Simulation summary

C3H5N3O8 in Cmc21, -1.5% biaxial strain in the (001) plane; HSE06+D3(BJ); calculated E_gap: 5.6 eV
Pd3Ni4 in Imm2, spins ferromagnetic; HSE06 (remark: doubtful: it includes the strain energy of another functional's geometry); formation energy from the elements: -0.2 eV atom⁻¹
ordered Zn0.5Hg0.5Se0.25Te0.75 in P3m1; AK13; hole eff. mass (directional harmonic avg.): 0.244 m_0
Ag7Cu in I4/mmm; r2SCAN; B0: 108 GPa
Ru4NiAl5 in C2/m, on the lattice of Ru4NiSi5; HSE06; density of electronic states g(E) within roughly 0.2 eV on either side of the Fermi level: 0.231 states/eV per atom
C14H12Cl6Si2 in P-1; HSE06+D3; calculated E_gap: 5.2 eV
ordered Ni3Al0.5Ga0.5Si2 in P6/mmm; HSE06; V/N: 13 Å3/atom
W2Mo5Co in Pmmm; r2SCAN+rVV10; net spin moment: 0.3 μB/atom
CuAl8 in I4/mmm; r2SCAN; lattice parameter a: 8.387 Å; c lattice constant: 3.932 Å; crystallographic density Dx: 3.356 g/cm3; mean nearest-neighbour distance: 2.745 Å
BaNbAs2O8 in P-3m1; r2SCAN; density of electronic states g(E) within roughly 0.4 eV on either side of the Fermi level: 0.303 states/eV per atom
PbB2HfO6 in R-3; r2SCAN; formation energy from the elements: -2.8 eV atom⁻¹
SrO in Pm-3m, at 10 GPa; rSCAN (remark: doubtful); hole eff. mass (directional harmonic avg.): 0.811 m_0